Crystal; System; Functional; Remark; Result
bond scission of adsorbed CHC(O)CHCO that gives CC(O)CHCO* and H* on ruthenium (10-11); -; RPBE//rev-vdW-DF2; not checked against measurements; reaction energy with each species adsorbed separately -0.30 eV
reaction Mo((CH3)3CN)(N(CH3)2)2* → Mo(N(CH3)2)2* + (CH3)3CN* on Mo(110); -; rev-vdW-DF2; this method puts whole depositions too far uphill; reaction energy with each species adsorbed separately -1.06 eV
methyl-terminated amorphous SiO2 with residual OH (2.8 Si-CH3 and 1.4 OH per nm²), a model of SiOCH; reaction O-H* + AlCl3 → O-AlCl2* + HCl, 1.45 nm² supercell; ωB97M-V//r2SCAN+rVV10; "not checked against measurements; one patch of a glass that a learned potential made; the slab may have a lower form"; "reaction energy before product desorption, relative to the separated reactants -0.76 eV; energy of the separated products relative to the separated reactants -0.31 eV; energy cost of desorbing the volatile by-product 0.45 eV"